{"compound": "TbCo₂Si₂", "space_group": "I4/mmm", "system": "(105) surface, no spin", "method": "r²SCAN", "surface energy [J/m²]": 2.0}
{"compound": "Sr₃SnSe₄", "space_group": "Pmm2", "method": "r²SCAN", "formation energy [eV per atom]": -1.9}
{"compound": "ZrNbGe", "space_group": "Pnma", "system": "(110) surface", "method": "r²SCAN", "work function [eV]": 3.8}
{"compound": "Si incorporated in Ge(001) at ε = −3% under Sb exposure with Δμ(Sb) = −0.45 eV", "method": "r²SCAN", "surface energy [J/m²]": 0.711, "mean surface stress [N/m]": -0.144, "distance to a phase boundary [eV]": 0.33, "segregation energy [eV]": 0.0420}
{"compound": "PbSe₃", "space_group": "I4/mcm", "system": "(103) surface", "method": "r2SCAN+rVV10", "work function [eV]": 4.7}
{"compound": "Ba₃Ir₄Sn₄", "space_group": "I4̄3m", "system": "(110) surface", "method": "r2SCAN+rVV10", "surface energy [J/m²]": 1.1}
{"compound": "K₂Na₂Mg₃H₁₀", "space_group": "I4/mmm", "method": "r²SCAN", "formation energy [eV per atom]": -0.3}
{"compound": "MgZrN₂", "space_group": "R3̄m", "method": "r²SCAN", "volume [Å³ per atom]": 11}